DFT results

Q: What does TASK give for V_S + H near the interface of amorphous HfO2 on single-layer MoS2 (1.5 Å from interface 1, on the MoS2 monolayer side) (remark: one site in one model; the passivant doesn't stay bonded at the defect; its depth differs with its charge; a broken-symmetry spin state; the same calculation in HSE06 missed its lab check)?
A: The (+1/0) charge transition level above the VBM of monolayer MoS2 is 1.29 eV.

Task: estimate the optB88-vdW//rev-vdW-DF2 result for N2H4(ads) → NH2NH(ads) + H(ads) on Ir(111) at a Cl precoverage of 7.8 nm⁻² (simulation cell of 1.03 nm² in the surface plane) (remark: the same calculation in rev-vdW-DF2 missed its lab check on clean surfaces' barriers; the barrier may be too high, as the path starts above the reactants' lowest state; the layer rearranges into a higher form than its reference, and a lower one may exist; the search may have missed a lower arrangement of the layer).
Answer: reverse barrier referenced to the products adsorbed separately 0.86 eV and transition-state energy relative to that on the clean surface, both referenced to the gas phase 0.41 eV

Task: estimate the HSE06 (relaxed in HSE06) result for H_i in a-In-Sn-O (In:Sn = 9:1) (mean over samples, Fermi level at the conduction band minimum, against ½H2) (remark: a learned potential made the glass; not checked against measurements).
Answer: ΔEf of the most stable configuration among the sites, q = +1 -1.57 eV and defect formation energy at the lowest-energy site (q = -1, only the hydride counted for q = -1) 1.29 eV

Task: estimate the RPBE//r2SCAN+rVV10 result for AlN(10-10) whose top Al and N atoms carry one OH and one H respectively, after Br has displaced 4.3 OH per nm² (lateral cell area of 0.93 nm²) (remark: the starting surface has a lower form).
Answer: shift of the vacuum level from the unmodified surface, relative to the potential deep in the slab 0.96 eV

Q: What does HSE06 + one-dimensional multiphonon theory give for interstitial Ga (Ga_i) in zinc-blende GaP [F-43m, #216] (spin magnetic moments of 1 and 0 μB in charge states +2 and +1, respectively, metastable in charge state +1) (remark: other routes probably dominate; such values missed their lab check badly, and real capture can be far faster)?
A: The direct multiphonon-emission cross section for valence-band hole capture at 300 K, q = +1 is 2.6e-23 cm², the direct multiphonon-emission cross section for valence-band hole capture at 150 K, q = +1 is 1.4e-24 cm², the direct multiphonon-emission cross section for valence-band hole capture at 450 K, q = +1 is 2.2e-22 cm², the hole trapping coefficient at 300 K via direct multiphonon emission, trap charge state +1 prior to capture is 3.8e-16 cm³/s and the apparent activation energy Eσ for hole capture at charge +1, from the cross-section near 300 K is 0.13 eV.

Q: What does rev-vdW-DF2 give for Al(CH3CH(CH2)CH3)2(Cp)(a) → Al(CH3CH(CH2)CH3)(Cp)(a) + CH3CH(CH2)CH3(a) on aluminum-terminated Ni2Al3(10-11) (remark: this method puts whole depositions too far uphill; an adsorbate's ring lies on the surface, and has nearly left its metal)?
A: The energy of reaction with all species adsorbed separately is -0.32 eV.

Q: What does HSE06 on r2SCAN+rVV10 geometries give for Be-doped tetragonal (P42/nmc) ZrO2 with Be on 3.12% of cation sites and compensating vacancies on 1.56% of O sites (epitaxial constraint: polar phase (111), biaxial strain -2%, orientation of lowest energy for this phase, 1 SQS, Zr31BeO63) (remark: not checked against measurements)?
A: The energy of the highest filled state with respect to the polar Pca2_1 film's, with the anions as the alignment reference is -0.10 eV and the anion-aligned conduction band edge, with the polar Pca21 film's conduction band edge as zero is 0.50 eV.

Q: What does rev-vdW-DF2 give for dissociation of adsorbed HCl into Cl* and H* on Ru(0001) at a Cl precoverage of 6.9 nm⁻² (simulation cell of 1.02 nm² in the surface plane) (remark: this method missed its lab check on clean surfaces' barriers; any barrier to entering the layer is left out; the saddle is mainly another motion than the bond's breaking)?
A: The apparent activation energy relative to the gas-phase reactant is 0.07 eV.